Calculated properties

In6S2OSe6 (space group Imm2) by DFT-HSE06 => calculated lowest direct bandgap 2.063 eV